Task: estimate the harmonic transition-state theory on rev-vdW-DF2 result for the reaction CH3N(CH)CH2CN(CH)CH3* → CH3N(C)CH2CN(CH)CH3* + H* on Co(0001) (remark: this method missed its lab check on barriers; the program warned about an electronic state).
Answer: log10(k$_f$/s⁻¹) at 200 °C 13.0, log10(k$_f$/s⁻¹) at 300 °C 13.1, log10(k$_f$/s⁻¹) at 400 °C 13.1 and log10(k$_{rev}$/s⁻¹) at 300 °C, per site at unit coverages 7.1

Task: estimate the r2SCAN+rVV10 result for the reaction Ti-O + H2 → Ti-H + H-O of one molecule with one Ti-O bond in SrTiO$_3$ (amorphous) (at one 1.99 Å bond picked as typical, with the attacked Ti bonded to 5 O, and the leaving O to 2 Ti and 2 Sr at angles of 86°, 97° and 101° to the bond, at the transition state) (remark: a learned potential made the glass; other bonds change too; reducing the cations instead may be far more favourable).
Answer: q$_{Bader}$(attacked Ti) 2.15 e, net atomic charge of the leaving O from Bader analysis -1.25 e, Bader charge q of the attacking H from the incoming molecule -0.36 e and Bader charge on the transferred H atom 0.28 e

Q: What does harmonic transition-state theory on rev-vdW-DF2 give for the surface reaction H$_2$O* → OH* + H* over Ru(0001) at a Me-amd coverage of 3.1 per nm² (1.59 nm² cell, Me-amd: N,N'-dimethylacetamidinate) (remark: this method missed its lab check on clean surfaces' barriers; any barrier to entering the layer is left out)?
A: The decadic logarithm of the reactive sticking coefficient at 300 °C in the absence of blocking by the layer is -2.1.

Q: What does PBEsol on HSE06 geometries give for the Rh$_{Hf}$ defect in ordered Hf$_{0.5}$Zr$_{0.5}$O$_2$ (space group Pc) (polar orthorhombic phase, Hf and Zr in alternate (001) planes, charge +1, spin 1, about C1 symmetry, nucleus: Zr with 7 O at 2.06 to 2.28 Å, 3.64 Å from the atom with the most spin) (remark: not checked against measurements; the sign means little, as η is near 1)?
A: The quadrupolar coupling constant of ⁹¹Zr is 16.0 MHz.

Task: estimate the CCSD(T)//ωB97X-D3(BJ) result for the gas-phase dissociative ionization e⁻ + Sn(iPr)(NMe2) → Sn(NMe2) + iPr⁺ + 2 e⁻ (remark: not checked against measurements).
Answer: thermodynamic threshold energy at 0 K 9.56 eV

Task: estimate the r2SCAN on HSE06 geometries result for Sb on Sn's site next to Zn on Sn's site in rutile SnO2 (space group P42/mnm) (charge 0, spin 1/2, about Cs symmetry, nucleus: Sn with 6 O at 2.01 to 2.08 Å, 4.69 Å from the atom with the most spin) (remark: the isotropic part lacks core polarization).
Answer: a$_{iso}$(¹¹⁹Sn) 25.8 MHz and axial component b of the tin-119 hyperfine tensor (A∥ = A$_{iso}$ + 2b) 0.45 MHz

Task: estimate the r2SCAN molecular dynamics result for the S primary knock-on atom (PKA) in tungsten disulfide (WS$_2$) (2H structure, 3-fold W coordination, 150 atoms per simulation cell, 0 K, r2SCAN+rVV10 lattice, initial velocity ≈3° from [000-1] and 128° from one of the atom's outgoing bond vectors, along a line missing the W 4.7 Å ahead by 0.2 Å, single 9.09 eV recoil event).
Answer: excess potential energy over the defect-free crystal at t = 42.52 fs 8.16 eV, excess potential energy over the defect-free crystal at t = 58.44 fs 8.32 eV, excess potential energy over the defect-free crystal at t = 90.29 fs 7.42 eV, excess potential energy over the defect-free crystal at t = 132.76 fs 8.32 eV, excess potential energy over the defect-free crystal at t = 196.1 fs 8.13 eV and excess potential energy over the defect-free crystal at t = 296.95 fs 7.40 eV

Task: estimate the r²SCAN result for the Mo$_{Al}$ defect in ordered In$_{0.5}$Al$_{0.5}$P (space group P-4m2) (remark: this charge state isn't settled).
Answer: d$_{NN}$(Mo–P) at q = 0 2.38 Å and Mo off-site displacement, q = 0 0.00 Å

Q: What does r²SCAN give for the 13 O atoms (those within 4 Å of the defect) at an O vacancy (charge +2; the missing O was bonded to 3 Ga; nearest metals Ga at 2.2 Å, Ga at 2.6 Å, Ga at 2.6 Å, Ga at 3.1 Å and Ga at 3.2 Å) in indium gallium oxide (amorphous, 1 In per 2 Ga) (remark: not checked against measurements; a learned potential made the glass; includes a lasting rearrangement of the glass; without the cell's charged background, about 0.2 eV higher per unit of positive charge)?
A: The mean O 1s binding energy shift in the initial-state approximation, relative to the same atoms without the defect is 0.08 eV.

Task: estimate the B3LYP-D4/C-PCM result for the first transition state (TS1) for breaking the Si-N bond of the Si3N4 model cluster Si(OH)$_3$-NH$_2$ with HF in water (2 further explicit waters, etchant at 1 mol/L, associative path; at this point: Si-F forms).
Answer: Si–N distance to the leaving group 1.846 Å, unsigned wavenumber of the imaginary mode 106 1/cm, incipient Si–F bond length 2.569 Å and attack angle relative to the bond to the leaving group 171 °

Task: estimate the r2SCAN+rVV10 result for the reaction PHC(CH3)3* → PH* + H* + CH2C(CH3)2(g) (β-hydride elimination; the group's β H atom goes to a surface Sb atom that is three or more bonds from its site) at two bonded surface atoms (Ga-PHC(CH3)3 and Sb-H) on otherwise unpassivated GaSb(110) surface (1.58 nm² surface cell).
Answer: zero-point correction to the activation barrier, from the start of the path -0.25 eV and ZPE correction to the reaction energy, with separated products as the final state -0.24 eV

Task: estimate the HSE06 result for the Rh$_{Pb}$ defect in tetragonal lead titanate (remark: less sure for a partly filled d or f shell; the host's gap is unsure).
Answer: (+/0) donor level above the valence band 0.84 eV, (+/0) donor level below the conduction band 2.28 eV, (0/−) acceptor level above the valence band 1.43 eV and (0/−) acceptor level below the conduction band 1.69 eV

Task: estimate the ωB97M-V/SMD//B3LYP-D4 result for the first transition state in the aqueous cleavage of the Si-O bond of Si(CH2OH)(OH)2-OSiH3 (a cluster model of a low-k film or a silane's monolayer) by OH⁻ (3 further explicit waters, etchant at 1 mol/L, associative path; at this point: Si-O forms and H transfer).
Answer: Wiberg bond order between the central Si and the leaving O 0.64, charge of the central Si in Knizia's intrinsic atomic orbital scheme 1.76 e, leaving-oxygen IAO charge -1.03 e and Wiberg bond index (WBI) for the incipient Si–O bond 0.21

Task: estimate the RPBE result for an isolated Au adatom at the A-type step (square microfacet) of Rh(111).
Answer: E$_{step}$ − E$_{terrace}$ (adatom at the lower step edge) -0.537 eV

Task: estimate the G0W0@ωB97X-D3(BJ)//ωB97X-D3(BJ) result for gaseous AlH(NMe2)2 (name: bis(dimethylamido)hydridoaluminium) (remark: not checked against measurements).
Answer: binding energy of occupied level 2, counted from the highest, with levels of like energy grouped 8.9 eV, binding energy of occupied level 3, counted from the highest, with levels of like energy grouped 11.4 eV, binding energy of occupied level 4, counted from the highest, with levels of like energy grouped 11.6 eV, binding energy of occupied level 5, counted from the highest, with levels of like energy grouped 12.9 eV, binding energy of occupied level 6, counted from the highest, with levels of like energy grouped 13.0 eV and binding energy of occupied level 7, counted from the highest, with levels of like energy grouped 13.3 eV

Task: estimate the r²SCAN result for Y substituting for Hf at the (-111) twin boundary in monoclinic HfO$_2$ (substitutional on Hf, 0.8 Å off the boundary plane, supercell charge -1, area per solute 1.32 nm²) (remark: not checked against measurements; no finite-size charge correction; the two grains differ in potential).
Answer: E$_{seg}$ relative to a substitutional site in bulk HfO$_2$ (negative if bound) -0.39 eV

Q: What does r²SCAN give for an O atom (bonded to 1 In and 3 Zn; to 1 In and 2 Zn without the defect; 3.78 Å from the defect) at an O vacancy holding one H (charge -1; as H on metal; the missing O was bonded to 2 Ga and 1 Zn; nearest metals Ga at 1.5 Å, Ga at 1.7 Å, Zn at 2.3 Å, Ga at 3.2 Å and Ga at 3.3 Å) in amorphous In-Ga-Zn oxide (In:Ga:Zn = 1:3:2) (remark: not checked against measurements; a learned potential made the glass; metals trap two of the electrons, and in HSE06 such forms are almost never as stable as charge +1; without the cell's charged background, about 0.2 eV higher per unit of positive charge; with the core hole its sign may differ)?
A: The ΔE$_B$(O 1s, initial state) with respect to the pristine-film O average is 0.26 eV and the O 1s binding energy shift without final-state effects, relative to the same atom in the absence of the defect is 0.17 eV.

Q: What does r²SCAN give for zinc blende ZnO with Li on 4.17% of the cation sites and Sc on 4.17% of the cation sites (stress-free, one quasi-random Zn44Li2Sc2O48 cell) (remark: not checked against measurements)?
A: The relative energy with respect to the wurtzite phase is 28.4 meV per formula unit.

Task: estimate the r²SCAN result for hafnium diffusion via vacancies in molybdenum monocarbide (MoC) (space group P-6m2) (occupying the Mo lattice site, associated with a missing Mo atom) (remark: not checked against measurements; activation energies built on it missed their lab check).
Answer: migration barrier within the (001) plane 3.02 eV, E$_m$ (3D), upper bound 3.17 eV and highest saddle-point energy for solute jumps, relative to the most stable solute–vacancy pair 1.73 eV

Q: What does r2SCAN on r2SCAN+rVV10 geometries give for a vacuum-separated HfO$_2$ (100) slab containing 6 cation planes and constructed from the non-centrosymmetric orthorhombic structure (space group Pca2_1) (Ps ∥ c, clean 1×2 surface supercell, 1 Ca_Hf and 1 V_O per 51 Å² cell, placed in the central layers) (remark: not checked against measurements; the doped film is only metastable; includes a rearrangement of a face)?
A: The dopant solution energy per Ca atom, rock-salt CaO consumed and monoclinic HfO$_2$ released is 1.294 eV per Ca and the magnitude of the change in the vacuum-level step ΔE$_{vac}$ due to doping is 0.53 eV.

Task: estimate the PBEsol result for the band of the Si-O stretch of OH bonded to Si (mixed with the motion of the slab's own bonds; the higher in wavenumber of 2 such; one mode per cell) at the reacting site before the step O-HfI3* + H2O → O-HfI2(OH)* + HI (earlier: HfI4 binds at O-H and loses I as HI) on α-cristobalite SiO2(101) with 4.9 single silanols per nm² (1.6 nm² cell).
Answer: average length of the bonds undergoing the stretching vibration 1.620 Å

Task: estimate the LAK on r2SCAN geometries result for an In atom (bonded to 5 O; 2.85 Å from the defect) at an O vacancy (charge 0; the missing O was bonded to 1 In and 2 Ga; nearest metals Ga at 1.6 Å, Ga at 1.6 Å, In at 2.9 Å, Ga at 3.1 Å and Zn at 3.1 Å) in amorphous In-Ga-Zn-O (In:Ga:Zn = 1:2:1) (remark: such values missed their lab check, which had only other elements; a learned potential made the glass).
Answer: ¹¹⁵In quadrupolar coupling constant C_Q 357 MHz

Q: What does HISS give for the B$_{C}$-H$_{i}$ associate in carbon (C) (space group Fd-3m) (net spin moment: 0 μB for charge 0, 1 μB for charge -1) (remark: the pair isn't bound at some charges; from an extrapolated curve; such values missed their lab check)?
A: The structural relaxation energy of the q = -1 state from the atomic positions of the q = 0 state is 3.34 eV.

Task: estimate the r2SCAN with a full core hole result for an O atom (neighbours In at 2.09 Å (which has 6 O), In at 2.12 Å (6 O), In at 2.12 Å (6 O)) in amorphous In-Zn oxide (In:Zn = 2:1) (defect-free, quenched sample 7, 1 eV broadening, energy scale calibrated to ZnO's measured peak) (remark: not checked against measurements; a learned potential made the glass).
Answer: X-ray absorption cross-section σ at O K-edge peak 1 of 2 1.15 Mb and σ$_{abs}$ at O K-edge peak 2 of 2 0.81 Mb

Q: What does optB86b-vdW on r2SCAN geometries give for rhodium diffusion via vacancies in ruthenium aluminide (RuAl) (space group Pm-3m) (occupying the Ru lattice site, associated with a missing Ru atom) (remark: the same calculation in r2SCAN missed its lab check)?
A: The activation energy of diffusion at a fixed vacancy concentration is 2.13 eV.

Q: What does rev-vdW-DF2 give for MoO$_2$Br$_2$* + Zn* → MoO$_2$Br* + ZnBr* over Mo(110) at an Zn precoverage of 14.3 per nm² (surface cell area 1.12 nm²)?
A: The Mo–Br distance in the transition state, breaking bond is 3.48 Å, the d$_{TS}$(Br-Zn), forming bond is 2.67 Å and the Bader charge on the adsorbate in the transition state (net) is -0.81 e.

Q: What does r2SCAN+rVV10 give for polar o-Hf$_{0.5}$Zr$_{0.5}$O$_2$ with 6.25% of the cations replaced by Mg and 3.12% of the O sites left vacant as compensation ((111) film with ε$_{xx}$ = ε$_{yy}$ = 0% in the film plane, one Hf$_{15}$Zr$_{15}$Mg$_2$O$_{62}$ SQS supercell, all polar units switched together via the tetragonal phase) (remark: the tetragonal structure is distorted)?
A: The volume per cation at the transition state is 33.28 Å³ and the calculated E$_g$ (at the transition state) is 4.52 eV.

Q: What does r2SCAN ΔSCF on r2SCAN+rVV10 geometries give for an N atom (in NH; bonded to H, and to 3 Cu of the surface) of the adsorbed product of the step NH2* → NH* + H* (earlier: NH2 is adsorbed alone) on bare Cu(111) surface (at a coverage of 1.14/nm²) (remark: the product may have lower forms)?
A: The N 1s core-level binding energy relative to E$_F$ (calibrated against one experimental peak) is 396.31 eV.

Task: estimate the r2SCAN with a full core hole result for an O atom (neighbours Ga at 1.93 Å (which has 6 O), Ga at 1.94 Å (5 O), In at 2.04 Å (5 O)) in amorphous In-Ga oxide (In:Ga = 3:1) (defect-free, quenched sample 5, 1 eV broadening, energy scale calibrated to ZnO's measured peak) (remark: not checked against measurements; a learned potential made the glass).
Answer: X-ray absorption cross-section σ at O K-edge peak 1 of 2 1.25 Mb and σ$_{abs}$ at O K-edge peak 2 of 2 0.73 Mb

Q: What does transition-state theory with Eckart tunneling on r2SCAN-D4//ωB97X-D3(BJ) give for Ta(CH$_3$)$_3$I$_2$ + Al(CH$_3$)$_3$ → Ta(CH$_3$)$_4$I + Al(CH$_3$)$_2$I (gas-phase ligand exchange) (remark: not checked against measurements; a lower saddle may exist; overstated, as the saddle lies below the reactants)?
A: The log10(k$_∞$/cm³ molecule⁻¹ s⁻¹) at 100 °C is -15.1, the log10(k$_∞$/cm³ molecule⁻¹ s⁻¹) at 200 °C is -15.1, the log10(k$_∞$/cm³ molecule⁻¹ s⁻¹) at 300 °C is -15.1 and the log10(k$_∞$/cm³ molecule⁻¹ s⁻¹) at 400 °C is -15.0.

Q: What does r2SCAN+rVV10 give for antipolar orthorhombic (Pbca) ZrO$_2$ co-doped with 6.25 cat.% Ge and 6.25 cat.% Ce (σ = 0, single SQS configuration, Zr$_{28}$Ge$_2$Ce$_2$O$_{64}$) (remark: not checked against measurements)?
A: The min(a$_{pc}$, b$_{pc}$, c$_{pc}$) is 5.049 Å, the middle pseudocubic lattice parameter is 5.092 Å and the longest pseudocubic lattice parameter is 5.249 Å.

Q: What does LAK ΔSCF on r2SCAN geometries give for a Zn atom (neighbours O at 1.94, 2.00, 2.15 and 2.17 Å; H at 1.68 Å; nearest metal In at 2.88 Å; 1.45 Å from the defect) at an O vacancy holding one H (charge +1; as H on metal; the missing O was bonded to 2 In and 2 Zn; nearest metals Zn at 1.5 Å, In at 2.2 Å, In at 2.3 Å, Zn at 2.3 Å and Zn at 3.4 Å) in amorphous In-Ga-Zn-O (In:Ga:Zn = 3:1:1) (remark: not checked against measurements; a learned potential made the glass; without the cell's charged background, about 0.2 eV higher per unit of positive charge)?
A: The Zn 2p chemical shift in binding energy, referenced to the average of all Zn sites in the defect-free film is 0.02 eV.